DLPNO-CCSD(T)/CBS//B3LYP-D4 plus ωB97M-V/SMD solvation predicts that Si–N bond cleavage in the silicon nitride cluster model SiF3-NHSiH3 by F⁻ with NH4⁺ in aqueous solution (3 more waters included explicitly, 1 mol dm⁻³ etchant with its components already associated, proceeds associatively) (remark: this method missed its lab check) has a relative Gibbs energy of intermediate 4 (adduct, 25 °C, separated reactants taken as zero) of -46.8 kJ/mol, a Gibbs energy change from the separated reactants to the fifth transition state (Si–N bond rupture) at 25 °C of -29.1 kJ/mol and a product-complex free energy at 25 °C, referenced to the free reactants of -48.5 kJ/mol.
transition-state theory on r2SCAN+rVV10 gives trimethylaluminium adsorbed on clean (110) surface of molybdenum (10 Pa gas pressure, 1.12 nm² cell) (remark: a lower, reacted state exists) a log₁₀ of the equilibrium fractional surface coverage of the undissociated molecule at 250 °C, reactions excluded of 0.0.
RPBE//PBE0-D3(BJ) gives the gas-phase reaction MoCp(CO)2(NO) → Mo(CO)2(NO) + Cp (remark: not checked against measurements) a molar reaction enthalpy at 298 K of 408.9 kJ/mol.
r²SCAN gives Si on W's site in W5Si3 in I4/mcm (site of multiplicity 16 and symmetry m..) a ΔV_rel, 128-site supercell of 0.3 Å3 and a QTAIM charge of the Si antisite atom of -0.07 e.
LAK on r2SCAN geometries gives a Zn atom (bonded to 4 O; 3.07 Å from the defect) at interstitial H (charge -1; as H on metal; nearest metals Zn at 1.7 Å, In at 1.8 Å, In at 3.1 Å, Zn at 3.1 Å and In at 3.3 Å) in amorphous In-Zn oxide (In:Zn = 1:1) (remark: such values missed their lab check; a learned potential made the glass; usually not the lowest form at this charge; includes a lasting rearrangement of the glass; the sign means little, as η is near 1) a ⁶⁷Zn quadrupolar coupling constant C_Q of -17.4 MHz.
r2SCAN+rVV10 predicts that Si(nPr)Cl3 adsorbed on bare β-Mo2N(001) (intact molecule, surface coverage 0.69 nm^-2) (remark: this method missed its lab check; the surface is metastable, as it has a lower form; at best metastable, as a reacted form is lower in r2SCAN+rVV10; a bond of the surface opens) has an adsorption energy E_ads (negative = exothermic) of -2.10 eV.
PBEsol on HSE06 geometries gives P on Si's site next to interstitial C in 4H-SiC in P63mc (4H polytype, charge 0, spin 1/2, on the hexagonal site of Si, about Cs symmetry) a total net spin on carbon atoms of 0.78 electrons, a total net spin on phosphorus atoms of 0.04 electrons and a total net spin on silicon atoms of 0.19 electrons.
rev-vdW-DF2 predicts that a vacancy of Se beside a vacancy of Se across the layer in free-standing monolayer 2H-MoSe2 (remark: not checked against measurements) has a complex binding energy (neutral pair from neutral constituents, positive if bound) of 0.36 eV.
r²SCAN gives an O atom (bonded to 3 In; 3.14 Å from the defect) at an O vacancy (charge 0; the missing O was bonded to 3 Ga; nearest metals Ga at 1.5 Å, Ga at 1.7 Å, Ga at 2.5 Å, In at 3.0 Å and Ga at 3.3 Å) in a-In-Ga-O (cation ratio In:Ga = 1:1) (remark: such values missed their lab check; a learned potential made the glass) a ¹⁷O quadrupolar coupling constant C_Q of 4.12 MHz and an EFG asymmetry parameter η of 0.35.
RPBE//rev-vdW-DF2 gives RuH(PF2)(PF3)* dissociation into RuH(PF3)* and PF2* on Ru(0001) (remark: the barrier may be too low, as DFT didn't follow the whole path; an earlier saddle may be higher) a forward barrier Ea,fwd, referenced to the adsorbed reactant of 0.79 eV.
RPBE//rev-vdW-DF2 predicts that the reaction Si2H6* + Cl* → SiH3SiH2* + HCl* on Rh(111) precovered with 6.0 Cl per nm² (1.01 nm² cell) (remark: it may split as it lands; the path may rise further; only an estimate, as no saddle converged) has an activation barrier with respect to the separately adsorbed reactants of 0.79 eV.
r²SCAN gives a Zn atom (bonded to 4 O; 2.53 Å from the defect) at interstitial H (charge +1; as a hydroxyl; nearest metals Zn at 2.5 Å, Zn at 2.5 Å, Zn at 2.6 Å, Zn at 2.6 Å and Zn at 2.6 Å) in a-In-Zn-O (cation ratio In:Zn = 1:3) (remark: not checked against measurements; a learned potential made the glass; includes a lasting rearrangement of the glass; without the cell's charged background, about 0.2 eV higher per unit of positive charge; with the core hole its sign may differ) an initial-state ΔBE(Zn 1s) vs. the Zn mean in the defect-free film of 0.14 eV and a Zn 1s binding energy shift in the initial-state approximation, relative to the same atom without the defect of 0.17 eV.
PW6B95-D3(BJ)//ωB97X-D3(BJ) gives the gas-phase addition reaction of OsO4 with SiH4 giving OsH(O)3(SiH3O) (remark: not checked against measurements) a ΔH‡ (298 K, singlet path, vs. separated reactants) of 127.5 kJ/mol.
GGA-PBEsol predicts that the band of the symmetric C-H stretch of CH2 bonded to C and Si (one mode per cell) at the reacting site after the step N-H* + Si(nPr)Cl3 → N-Si(nPr)Cl2* + HCl on β-Si3N4(0001) with NH2 and NH coverages of 6.0 and 6.0 nm⁻² (cell area 1.5 nm²) (remark: not checked against measurements; the product may have lower forms) has an IR intensity per cell with the field normal to the surface of 0.0 km/mol.
GGA-PBEsol gives the 180° domain wall on (010) in polar orthorhombic (Pca21) HfO2 (with the tetragonal pattern reversed and the polar layers in register, which is locally Pbca) (remark: not checked against measurements) an EDW of -31.4 mJ/m², a DW motion barrier, whole wall one step, O crossing the cation plane of 231.5 mJ/m² and a ΔP_wall, oxygen crossing the cation plane of 135.6 μC/cm².
ωB97M-V without VV10//ωB97X-D3(BJ) gives gaseous GaCl2(dmp) (name: dichloro(3-dimethylaminopropyl)gallium) (remark: not checked against measurements) an orientationally averaged static electronic polarizability of 18.1 Å3.
HISS predicts that an O vacancy in amorphous In-Ga-Zn oxide (In:Ga:Zn = 3:1:1) (168-atom sample no. 1) (remark: a learned potential made the glass; not checked against measurements) has a minimax barrier for long-range diffusion starting at the lowest-energy site, charge state +2 of 1.72 eV.
LAK on r2SCAN geometries predicts that an In atom (bonded to 6 O at 2.07 to 2.27 Å) in a-In-Ga-O (cation ratio In:Ga = 3:1) (melt-quench model no. 4, without defects) (remark: such values missed their lab check, which had only other elements; a learned potential made the glass) has a ¹¹⁵In NMR quadrupolar coupling parameter C_Q of -214 MHz.
GGA-PBEsol gives rutile TiO2 ((111) film clamped to the lattice of MoO2, space group C2/c) (remark: not checked against measurements) a wavenumber of the lowest-lying optic mode at the Brillouin-zone centre (24-atom cell, no LO–TO splitting) of 65 1/cm and a Gamma-point frequency of the top optical branch (24-atom cell, nonanalytic term omitted) of 781 1/cm.
ωB97M-V//ωB97X-D3(BJ) gives the gas-phase dissociative ionization e⁻ + AlHF2 → AlHF⁺ + F + 2 e⁻ (remark: not checked against measurements) a minimum energy thermochemically required for the reaction at 0 K of 14.41 eV.
rev-vdW-DF2 gives cyclo[CH2CH2CH2CH2CH2] adsorbed on Si-terminated NbSi2(10-12) (remark: this method missed its lab check on binding energies) a G_ads (harmonic), 10 Pa, 200 °C of 0.71 eV, a G_ads (harmonic), 10 Pa, 300 °C of 0.93 eV and a G_ads (harmonic), 10 Pa, 400 °C of 1.16 eV.
ωB97M-V//ωB97X-D3(BJ) gives cleavage of the SnBr–I bond in gas-phase SnBrI (remark: not checked against measurements) a BDE at 0 K of 2.56 eV.
r2SCAN + SOC + Boltzmann transport with a constant mean free path predicts that hexagonal SnNb3S6 in P6_3/mcm (after r2SCAN structural relaxation) (remark: not checked against measurements) has a Δρ⊥/ρ0 (orbital, averaged over three axes, Bλ = 100 T·nm) of 3.2 %, a Δρ⊥/ρ0 (orbital, averaged over three axes, Bλ = 1000 T·nm) of 85 %, a longitudinal orbital MR (three-axis average, field × mean free path = 100 T nm) of 0.072 % and a longitudinal orbital MR (three-axis average, field × mean free path = 1000 T nm) of 0.51 %.
PBE0-D3(BJ) predicts that the gas-phase reaction BiCl2(NHtBu) → BiCl2 + NHtBu (remark: not checked against measurements) has a bond dissociation enthalpy, ΔH_298 of 211.7 kJ/mol and a reaction entropy at 298 K and 1 bar of 188 J/(mol K).